DFT results

r²SCAN gives ordered Ba0.75Sr0.25Zn2 in P3m1, no. 156 a volume-specific absorption cross-section σ_abs/V of a small sphere in H₂O (400–700 nm) of 17 μm²/μm³ and a volume-specific absorption cross-section σ_abs/V of a small sphere in H₂O (700–1350 nm) of 5.2 μm²/μm³.

r²SCAN+rVV10 gives RbCmPo2 in R-3m, no. 166 an energy separation to the next valence band of the same spin of 0.01 eV.